Computed values

formula, space group, case, functional, remark, result
Mg2ZnTe3, Cc, "V_Mg, 4a (0, 0.08, 0)", r2SCAN+rVV10 with HSE06 band edges, -, unpaired-spin count for q = -1 1; unpaired-spin count for q = -2 0.00
kesterite Ag2ZnGeS4, I-4, V_Ge, r2SCAN with HSE06 band edges, further charges may be stable, unpaired-spin count for q = +2 0.00; unpaired-spin count for q = +1 1; unpaired-spin count for q = 0 0.00; unpaired-spin count for q = -1 1; unpaired-spin count for q = -2 0.00